Calculated properties

[GGA-PBE] Li7Au2N3 (space group R-3m) (remark: doubtful: the gap is so narrow that the bands may be inverted): hole mass (harmonic mean over directions) = 1.637 m_e
[GGA-PBEsol] Hf₂CaBaO₆ (space group Pm, #6), uniaxially strained by +1.5% along [010] (remark: doubtful): hole mass (harmonic mean over directions) = 1.716 m_e
[GGA-PBE] B₄PAs₂Sb (space group Pmm2, #25): hole mass (harmonic mean over directions) = 0.261 m_e, shear modulus (Hill average) = 118.4 GPa, Young's modulus (Hill average) = 271.0 GPa, Poisson's ratio (Hill average) = 0.145, Vickers hardness (empirical estimate) = 17.88 GPa
[GGA-PBEsol] Ga₄YN₅ (space group R3̄m, #166) (remark: doubtful): hole mass (harmonic mean over directions) = 0.948 m_e
[DFT-LDA] K2Sn2AsSb (space group P3m1), +2% uniaxial strain along [1-100], other dimensions held (remark: doubtful: the gap is so narrow that the bands may be inverted): hole mass (harmonic mean over directions) = 0.316 m_e
[DFT-LDA] Pb₂SSe (space group Amm2, #38): hole mass (harmonic mean over directions) = 0.163 m_e
[mBJ] HgCdTe₂ (space group P3m1, #156): hole mass (harmonic mean over directions) = 0.181 m_e
[PBEsol+D3(BJ)-ATM] zinc-blende BeS (space group F-43m): hole mass (harmonic mean over directions) = 0.448 m_e
[GFN1-xTB (tight binding)] NbMo2ReS8 (space group Imm2): hole mass (harmonic mean over directions) = 3.158 m_e
[GGA-PBEsol] Ge₄SSe₂Te (space group Pm, #6), uniaxially strained by +3% along [001] (remark: doubtful): hole mass (harmonic mean over directions) = 0.488 m_e
[GGA-PBE] Sn₃As₄ (space group P4̄3m, #215): hole mass (harmonic mean over directions) = 0.395 m_e, shear modulus (Hill average) = 20.30 GPa, Young's modulus (Hill average) = 51.08 GPa, elastic constant C11 = 54.36 GPa, elastic constant C12 = 25.63 GPa
[DFT-LDA] Bi2FeAlO6 (space group Pmm2), +2% biaxial strain in the (001) plane, other dimensions held (remark: not the ground state; doubtful): hole mass (harmonic mean over directions) = 3.058 m_e